First-principles data

crystal  space group  system  method  remark  result
niobium metal  Im$\bar{3}$m  suspended (110)-oriented film, 0.94 nm in thickness,, 4 atomic layers, 300 K, current along [1-1-1]  PBEsol + non-self-consistent spin-orbit coupling on rescaled r2SCAN geometries  not checked against measurements  ballistic conductance per width (Fermi level shifted by -0.2 eV) 18.9 G₀/nm; ballistic conductance per width (Fermi level shifted by -0.1 eV) 17.9 G₀/nm; ballistic conductance per width (Fermi level shifted by +0.1 eV) 15.2 G₀/nm; ballistic conductance per width (Fermi level shifted by +0.2 eV) 14.9 G₀/nm
CoSi2  Fm-3m  free-standing 1.23 nm thick (111) film, 12 atomic layers, both faces Si-terminated and cut 0.77 Å above the next Co layer, with 8.2 Cl atoms/nm² adsorbed in an ordered layer on the top face, 300 K, current along [10-1]  RPBE on rescaled r2SCAN geometries  not checked against measurements  ballistic conductance per width (Fermi level shifted by -0.2 eV) 12.5 G₀/nm; ballistic conductance per width (Fermi level shifted by -0.1 eV) 12.0 G₀/nm; ballistic conductance per width (Fermi level shifted by +0.1 eV) 9.71 G₀/nm; ballistic conductance per width (Fermi level shifted by +0.2 eV) 8.40 G₀/nm
iridium  Fm$\bar{3}$m  suspended (100)-oriented film, 0.96 nm in thickness,, 5 atomic layers, 300 K, current along [011]  r2SCAN  not checked against measurements  ballistic conductance per width 20.8 G₀/nm; ballistic conductance per cross-sectional area 1.67 ×10¹⁵ S/m²; ratio to the bulk's ballistic conductance per area 0.832; ratio to the bulk's conductivity (at the same constant relaxation time) 0.711
titanium monosilicide  Pnma  suspended (010)-oriented film, 0.91 nm in thickness,, 5 atomic layers, 300 K, current along [100]  PBEsol on rescaled r2SCAN geometries  not checked against measurements; very sensitive to the Fermi level  ballistic conductance per width (Fermi level shifted by -0.2 eV) 3.46 G₀/nm; ballistic conductance per width (Fermi level shifted by -0.1 eV) 2.86 G₀/nm; ballistic conductance per width (Fermi level shifted by +0.1 eV) 3.39 G₀/nm; ballistic conductance per width (Fermi level shifted by +0.2 eV) 4.55 G₀/nm